| formula | space group | case | theory | theoretical electronic band gap of an unsupported layer [eV] |
|---|---|---|---|---|
| P15S2 | No. 7 | - | r²SCAN+rVV10 | 1.30 |
| 3R-TaS2 | R3m | - | optB88-vdW | 0.00 |
| Al2Te5 | No. 12 | - | r²SCAN+rVV10 | 1.58 |
| rhombohedral C60 polymer (C) | R-3m | - | r²SCAN+D3 | 0.98 |
| UO2(SO4) | C2/m | - | r²SCAN+rVV10 | 2.97 |
| CuPSe2 | P21/c | - | r²SCAN+rVV10 | 1.48 |
| InPb2Te2I | No. 63 | orbitals: I In Pb Te | r²SCAN+rVV10 | 1.05 |